Simulation summary

With DFT (PBE), we obtain for the (110) Li2 Pb1 Sn1 surface (space group Fm-3m) (5.0 Å thick layer) an average distance from each atom to its closest neighbor of 2.947 Å, a height difference between the highest and lowest nuclei in the film of 2.712 Å and a min. internuclear distance of 2.929 Å.
Calculations on the (111) bcc K surface (9.0 Å thick layer) with DFT (PBEsol) yield an average distance from each atom to its closest neighbor of 4.377 Å, a height difference between the highest and lowest nuclei in the film of 7.087 Å and a min. internuclear distance of 4.320 Å.
With DFT-LDA, we obtain for the (101) Cu1 O1 surface (space group P4₂/mmc) (10.0 Å thick layer) an average distance from each atom to its closest neighbor of 1.854 Å, a height difference between the highest and lowest nuclei in the film of 8.449 Å and a min. internuclear distance of 1.802 Å.
With DFT (PBEsol), we obtain for the (110) Co1 Mn1 Sc1 V1 surface (space group P4mm) (8.3 Å thick layer) (remark: doubtful) an average distance from each atom to its closest neighbor of 2.372 Å, a height difference between the highest and lowest nuclei in the film of 6.866 Å and a min. internuclear distance of 2.224 Å.
With r2SCAN meta-GGA, we obtain for the (110) Ni1 Pt1 Ru2 surface (space group Pmmm) (4.3 Å thick layer) an average distance from each atom to its closest neighbor of 2.515 Å, a height difference between the highest and lowest nuclei in the film of 2.279 Å and a min. internuclear distance of 2.449 Å.
With r2SCAN meta-GGA, we obtain for the (110) Hg2 K1 surface (space group Imma) (6.5 Å thick layer) an average distance from each atom to its closest neighbor of 3.206 Å, a height difference between the highest and lowest nuclei in the film of 5.763 Å and a min. internuclear distance of 3.025 Å.
Calculations on the (010) surface of TcO2 (space group P21/c) (4.8 Å film) with DFT (PBEsol) yield an average distance from each atom to its closest neighbor of 1.871 Å, a height difference between the highest and lowest nuclei in the film of 4.316 Å and a min. internuclear distance of 1.868 Å.
Calculations on a (010) surface slab of Si1 Ti1 (thickness ≈ 8 Å, Zr substituted for the outermost Ti) with DFT (PBEsol) yield an average distance from each atom to its closest neighbor of 2.634 Å, a vertical distance between the top and bottom atoms of 6.854 Å and a distance from a substituted site to the nearest host atom in the film of 2.651 Å.
With DFT (PBE), we obtain for the (010) Nb3 O8 Ta1 surface (space group Cmmm) (3.5 Å thick layer) an average distance from each atom to its closest neighbor of 1.971 Å, a height difference between the highest and lowest nuclei in the film of 2.567 Å and a min. internuclear distance of 1.943 Å.
Calculations on a two-dimensional structure of Nb1 S2 (space group P6₃/mmc) (4-layer-thick film) with PBE+D3(BJ) yield an average distance from each atom to its closest neighbor of 2.465 Å, a vertical distance between the top and bottom atoms of 20.55 Å and an average layer-to-layer distance of 5.802 Å.
With DFT (PBEsol), we obtain for the (100) In1 Lu2 Pd2 surface (space group P4/mbm) (7.5 Å thick layer) an average distance from each atom to its closest neighbor of 2.786 Å, a height difference between the highest and lowest nuclei in the film of 6.064 Å and a min. internuclear distance of 2.726 Å.
Calculations on the (001) O6 Sb2 Zn1 surface (space group P4₂/mnm) (14.0 Å thick layer) with DFT (PBEsol) yield an average distance from each atom to its closest neighbor of 1.969 Å, a height difference between the highest and lowest nuclei in the film of 13.10 Å and a min. internuclear distance of 1.881 Å.
Calculations on the (11-20) surface of TlSbPBr (space group R3m) (6.0 Å film) with DFT (PBEsol) yield an average distance from each atom to its closest neighbor of 2.698 Å, a height difference between the highest and lowest nuclei in the film of 4.884 Å and a min. internuclear distance of 2.530 Å.
Calculations on the (001) B1 Co1 surface (space group Pnma) (7.8 Å thick layer) with DFT (PBE) yield an average distance from each atom to its closest neighbor of 1.909 Å, a height difference between the highest and lowest nuclei in the film of 6.590 Å and a min. internuclear distance of 1.724 Å.
Calculations on the (11-20) B1 C1 Li1 surface (space group P6₃/mmc) (4.1 Å thick layer) with DFT (PBE) yield an average distance from each atom to its closest neighbor of 1.687 Å, a height difference between the highest and lowest nuclei in the film of 3.695 Å and a min. internuclear distance of 1.411 Å.
Calculations on the (110) rutile HfO₂ surface (6.8 Å thick layer) with DFT-LDA yield an average distance from each atom to its closest neighbor of 1.968 Å, a height difference between the highest and lowest nuclei in the film of 6.269 Å and a min. internuclear distance of 1.898 Å.
With DFT (PBEsol), we obtain for the (010) Si2 Ti1 Zr1 surface (space group Pmc2₁) (5.1 Å thick layer) an average distance from each atom to its closest neighbor of 2.508 Å, a height difference between the highest and lowest nuclei in the film of 4.207 Å and a min. internuclear distance of 2.391 Å.
With DFT (PBEsol), we obtain for the (001) MnP-type NiSi surface (11.0 Å thick layer) an average distance from each atom to its closest neighbor of 2.258 Å, a height difference between the highest and lowest nuclei in the film of 9.550 Å and a min. internuclear distance of 2.222 Å.
With DFT (PBEsol), we obtain for the (100) Cl4 K2 Mg1 surface (space group I4/mmm) (12.3 Å thick layer) an average distance from each atom to its closest neighbor of 2.633 Å, a height difference between the highest and lowest nuclei in the film of 10.37 Å and a min. internuclear distance of 2.410 Å.
With DFT (PBE), we obtain for the (11-20) Al1 As5 Ga2 In2 surface (space group R3m) (8.4 Å thick layer) an average distance from each atom to its closest neighbor of 2.510 Å, a height difference between the highest and lowest nuclei in the film of 7.184 Å and a min. internuclear distance of 2.459 Å.
With PBE+D3(BJ), we obtain for a two-dimensional structure of Re1 S4 W1 (space group Cm) (2-layer-thick film) an average distance from each atom to its closest neighbor of 2.391 Å, a vertical distance between the top and bottom atoms of 9.349 Å and an average layer-to-layer distance of 6.058 Å.
Calculations on the (11-20) Pb2 S1 Se1 surface (space group R-3m) (4.3 Å thick layer) with DFT (PBE) yield an average distance from each atom to its closest neighbor of 2.760 Å, a height difference between the highest and lowest nuclei in the film of 1.973 Å and a min. internuclear distance of 2.728 Å.
Calculations on the (0001) Ag1 Cu3 O2 surface (space group R-3m) (12.5 Å thick layer) with DFT (PBE) yield an average distance from each atom to its closest neighbor of 1.924 Å, a height difference between the highest and lowest nuclei in the film of 11.32 Å and a min. internuclear distance of 1.824 Å.
Calculations on the (100) surface of CaHfO2Te (space group I4mm) (7.6 Å film) with DFT (PBE) yield an average distance from each atom to its closest neighbor of 2.240 Å, a height difference between the highest and lowest nuclei in the film of 7.398 Å and a min. internuclear distance of 1.911 Å.
With DFT-LDA, we obtain for the (100) surface of rutile GeO2 (space group P42/mnm) (6.6 Å film) an average distance from each atom to its closest neighbor of 1.840 Å, a height difference between the highest and lowest nuclei in the film of 6.308 Å and a min. internuclear distance of 1.817 Å.
Calculations on the (110) Cu1 In1 Te2 surface (space group I-42d) (8.7 Å thick layer) with DFT (PBEsol) yield an average distance from each atom to its closest neighbor of 2.575 Å, a height difference between the highest and lowest nuclei in the film of 7.034 Å and a min. internuclear distance of 2.477 Å.
With DFT-LDA, we obtain for the (100) surface of Bi2Se3 (space group Pnma) (11.6 Å film) an average distance from each atom to its closest neighbor of 2.754 Å, a height difference between the highest and lowest nuclei in the film of 11.05 Å and a min. internuclear distance of 2.662 Å.
Calculations on the (110) B1 LuS surface (5.6 Å thick layer) with DFT (PBEsol) yield an average distance from each atom to its closest neighbor of 2.607 Å, a height difference between the highest and lowest nuclei in the film of 3.858 Å and a min. internuclear distance of 2.556 Å.
With DFT (PBE), we obtain for the (100) In3 Mg1 surface (space group I4/mmm) (6.9 Å thick layer) an average distance from each atom to its closest neighbor of 3.235 Å, a height difference between the highest and lowest nuclei in the film of 5.068 Å and a min. internuclear distance of 3.083 Å.
With DFT (PBE), we obtain for the (10-10) Fe1 Se1 surface (space group P6₃mc) (6.8 Å thick layer) (remark: not the ground state) an average distance from each atom to its closest neighbor of 2.322 Å, a height difference between the highest and lowest nuclei in the film of 3.251 Å and a min. internuclear distance of 2.322 Å.
With r2SCAN meta-GGA, we obtain for the (10-10) surface of wurtzite GaSb (space group P63mc) (7.6 Å film) an average distance from each atom to its closest neighbor of 2.614 Å, a height difference between the highest and lowest nuclei in the film of 5.584 Å and a min. internuclear distance of 2.579 Å.
Calculations on the (010) surface of HfTiSiGe (space group Pm) (5.5 Å film) with DFT (PBEsol) yield an average distance from each atom to its closest neighbor of 2.529 Å, a height difference between the highest and lowest nuclei in the film of 4.091 Å and a min. internuclear distance of 2.461 Å.